First-principles data

r²SCAN+U predicts that Cu₃MgAs₄O₁₄ (space group P1) has a crystal density of 4.46 g/cm3 and a decomposition energy (negative if stable) of 20 meV atom⁻¹. r²SCANh gives Ag₂V₂O₇ (space group P1̄) an atomic volume of 14 Å3/atom. r²SCAN+rVV10 predicts that CaBi₂O₄ (space group C2/m) has a formation enthalpy of -1.9 eV per atom. DFT-PBEsol predicts that La₂In (space group P6₃/mmc) has a shear modulus of 17 GPa and a Young's modulus of 46 GPa.